Calculated properties

DFT (PBEsol) run on Li2Au5 (C2/m), (100) surface, 4.7 Å film finished: D(E) averaged from about 0.2 eV below to about 0.2 eV above E_F = 0.225 states/eV per atom
DFT (PBE) run on aluminum nitride finished: ε(0) = 8.7; vs experiment: static permittivity 8.5 (wurtzite, approximate)
DFT (PBEsol) run on W (Pm-3n), (111) surface, 8.4 Å film finished: surface energy σ = 3.89 J/m²; vs experiment: W (Im-3m): mean surface energy 2.9 J/m²
DFT (LDA) run on SnGe2O6 (C2) (remark: doubtful: it includes the strain energy of another functional's geometry) finished: enthalpy of formation = -1.79 eV/atom
HSE06@PBE run on BiSbSe2I2 (Pmc2_1), two-dimensional crystal, 1 layer finished: ionization potential = 6.41 eV
GW (G₀W₀@PBE) run on silicon finished: computed E_gap = 1.10 eV; vs experiment: band gap 1.1 eV (crystalline)
DFT (PBE) run on pyrite-type platinum dibismuthide, (001) surface, 13.4 Å film (remark: doubtful: it includes the strain energy of another functional's geometry) finished: surface energy σ = 0.60 J/m²
DFT (r2SCAN) run on HfZr2CN2 (P3m1), point defect V_Hf[0], 24-atom cell, from the pure elements (remark: doubtful) finished: defect formation enthalpy ΔH_f = 5.10 eV
DFT (PBEsol) run on NbN, (11-20) film, about 8 Å thick finished: work function = 4.00 eV
DFT (PBEsol) run on titanium disilicide (P2_1/m) finished: D(E) averaged from about 0.4 eV below to about 0.4 eV above E_F = 0.280 states/eV per atom
DFT (PBEsol) run on Pb3GeSn2 (Imm2), (010) surface, 20.9 Å film finished: ⟨d_NN⟩ = 2.793 Å, slab thickness between the outermost nuclei = 19.22 Å, shortest interatomic distance = 2.706 Å
SevenNet-0 (machine-learned potential) run on Al2SiO5 (Pnnm), point defect V_O[0] (site 1 of 4), 32-atom cell, from the pure elements finished: defect formation enthalpy ΔH_f = 6.35 eV